With RPBE//r²SCAN+rVV10, we obtain for the etch step (*O)3Si(OCH3) + HCl(g) → (*O)2SiCl(OCH3) + *OH (HCl breaking the Si-O back bond) on α-cristobalite SiO2(101) with 4.9 single silanols per nm² (1.63 nm² cell) (remark: not checked against measurements) an adsorption energy E<sub>ads</sub> before reaction (negative = exothermic) of -0.11 eV, a reaction energy ΔE<sub>r</sub> (product relative to isolated reactants) of 1.24 eV and an energy of reaction from isolated reactants to product at the most favorable site sampled of 0.48 eV.

Calculations on the reaction step from RuOF<sub>4</sub>* and Si(CH<sub>3</sub>)<sub>3</sub>* to RuOF<sub>3</sub>* and SiF(CH<sub>3</sub>)<sub>3</sub>* on the Ru(0001) facet with RPBE//rev-vdW-DF2 (remark: this method puts whole depositions too far uphill) yield a Δ<sub>r</sub>E for separately adsorbed species of -1.50 eV.

Calculations on InMe3 adsorbed on bare α-Al2O3(0001) (coverage 0.73 per nm², intact) with RPBE-D3//r²SCAN+rVV10 (remark: not checked against measurements; at best metastable, as a reacted form is lower in r2SCAN+rVV10) yield an adsorption energy (negative if bound) of -0.92 eV.

With B2GP-PLYP-D3(BJ)//ωB97X-D3(BJ), we obtain for the gas-phase dissociative ionization e⁻ + SiH2(NMe2)2 → SiH(NMe2)2⁺ + H + 2 e⁻ (remark: not checked against measurements) a reaction threshold energy from thermochemistry at 0 K of 9.17 eV.

With r²SCAN, we obtain for N at an interstitial site paired with N at an interstitial site (N<sub>i</sub>–N<sub>i</sub>) in m-HfO<sub>2</sub> (charge +4, Ci symmetry, local vibrational mode: the 2nd highest of 5, shared by the defect's N and N) (remark: its lab check passed, but had no case like this) a harmonic wavenumber shift Δν for double ¹⁵N-for-¹⁴N substitution of the defect's two nitrogen atoms of -20.8 cm-1.

With HSE06 on r²SCAN geometries, we obtain for a Zn atom (bonded to 3 O; to 4 O without the defect; 3.86 Å from the defect) at interstitial H (charge -1; as a hydroxyl; nearest metals Ga at 2.4 Å, Zn at 2.5 Å, Zn at 2.5 Å, In at 2.6 Å and In at 3.1 Å) in amorphous InGaZnO4 of low density (5.24 g/cm³) (remark: such values missed their lab check; a learned potential made the glass; metals trap two of the electrons, and in HSE06 such forms are almost never as stable as charge +1; includes a lasting rearrangement of the glass) a C_Q(⁶⁷Zn) of -16.4 MHz.

Calculations on an N atom (in H7HfIN3Si; bonded to 2 H and Hf; accepting an H bond from N; one of 2 alike) of the adsorbed product of the step Hf-N-H* + SiH2I2 → Hf-N-SiH2I* + HI (earlier: HfCl4 binds at N-H and loses Cl as HCl, then NH3 replaces the grafted group's Cl with NH2, releasing HCl (three times)) on β-Si<sub>3</sub>N<sub>4</sub> (0001) facet functionalized with NH<sub>2</sub> at 6.0/nm² and NH at 6.0/nm² (coverage 0.67 per nm²) with r²SCAN+rVV10 (remark: the product may have lower forms) yield a r(N-H) of 1.01 Å, a r(N-Hf) of 2.13 Å, a H-to-acceptor distance in the hydrogen bond received from nitrogen of 2.14 Å and a z coordinate relative to the highest non-hydrogen atom of the slab without adsorbate of 2.2 Å.

Calculations on an ordered monolayer of the carboxylic acid C11H5F17O2 (R-COOH → RCOO* + ½ H2, R = 1H,1H,2H,2H-perfluorodecyl) on bare (110)-oriented molybdenum surface (2.86 molecules per nm², 1 per cell) with rev-vdW-DF2 (remark: not checked against measurements) yield a work function of the surface without the monolayer of 4.85 eV.

Calculations on substitutional Zr on the Au site at the (111) intrinsic stacking fault in Au [Fm-3m, #225] with RPBE on rescaled r²SCAN geometries (VASP) (remark: not checked against measurements) yield a segregation energy at the site closest to the fault plane (negative = bound) of 0.034 eV and a ΔE<sub>seg</sub> (most favorable site near the fault, negative = segregation favored) of 0.002 eV.

With DD-RSH-CAM, we obtain for Na replacing Zn (Na<sub>Zn</sub>) in ZnO (remark: a lower state may be missing; a further charge may be stable; this method missed its lab check) a maximum stable charge state of 1 e and a lowest stable charge state of -1 e.

Calculations on the reaction SiCl2* → SiCl* + Cl* (decomposition of an adsorbed fragment; the group's Cl moves to a surface Ge atom that is bonded to its site) bridging neighbouring atoms of two dimers in one row (Ge and Ge) on otherwise bare Si(001)-2×1 with a single-atomic-layer Ge termination (2.36 nm² cell) with r²SCAN+rVV10 (remark: the reference surface relaxed to a lower form) yield a zero-point vibrational energy correction to the barrier height of -0.02 eV and a ZPE correction to the reaction energy of -0.01 eV.

Calculations on atomic H adsorbed on bare Si(111), with adatoms and rest atoms (2×2) (coverage 0.65 per nm²) with r²SCAN+rVV10 (remark: the gap nearly closes, so it's sensitive to the cell and method) yield a VL shift upon adsorption of -0.04 eV and a size of the Hirshfeld-partitioned spin moment on the adsorbed species of 0.00 Bohr magnetons.

Calculations on an O vacancy holding one H (charge 0; as H on metal; the missing O was bonded to 1 In and 3 Ga; nearest metals Ga at 2.1 Å, In at 2.1 Å, Ga at 2.3 Å, Ga at 2.4 Å and Ga at 3.3 Å) in amorphous In-Ga-O with In:Ga = 1:2 with r²SCAN (remark: not checked against measurements; a learned potential made the glass; this form is never the stable one in HSE06) yield a square root of the second central moment of the full EPR spectrum due to In, Ga and H hyperfine interactions of 706.3 mT, an overall ESR hyperfine broadening from In, Ga and H nuclei (standard deviation σ, single dominant nucleus excluded) of 30.4 mT and a spin-density participation ratio normalised to a cell of about 180 atoms of 0.028.

With r²SCAN-D4//ωB97X-D3(BJ), we obtain for the gas-phase dissociative electron attachment e⁻ + MnCl(CO)4 → Mn(CO)4 + Cl⁻ (remark: not checked against measurements; a ground state's spin is unsure) a reaction threshold energy from thermochemistry at 0 K of 0.23 eV.

With HSE06 on r²SCAN+rVV10 geometries, we obtain for a 6-layer stack of H-MoTe2 in AbA BcB AbA BcB AbA BcB stacking (sites lettered from the bottom, anions in capitals) (remark: not checked against measurements) a VBM weight on layer 6 from the bottom of 3 %, a CBM energy at 0.60 of the distance from Γ to K, referenced to the top-surface vacuum level of -3.839 eV, a wavefunction weight on layer 1 from the bottom at the conduction band edge E<sub>c</sub> of 6 %, a wavefunction weight on layer 2 from the bottom at the conduction band edge E<sub>c</sub> of 15 %, a wavefunction weight on layer 3 from the bottom at the conduction band edge E<sub>c</sub> of 30 % and a wavefunction weight on layer 4 from the bottom at the conduction band edge E<sub>c</sub> of 24 %.

With r²SCAN+rVV10, we obtain for a slab model of the orthorhombic Pca21 ZrO<sub>2</sub> (111) surface (free-standing, 10 cation layers) (polar axis c, with 1 × (F⁻ added on the positive face and O replaced by F on the negative face) per 46 Å² cell) (remark: not checked against measurements) an effective coordination number in cation layer 1, counted from the positively polarized surface of 5.9, an effective coordination number in cation layer 2, counted from the positively polarized surface of 6.7, an effective coordination number in cation layer 3, counted from the positively polarized surface of 6.8, an effective coordination number in cation layer 4, counted from the positively polarized surface of 6.8, an effective coordination number in cation layer 5, counted from the positively polarized surface of 6.8 and an effective coordination number in cation layer 6, counted from the positively polarized surface of 6.8.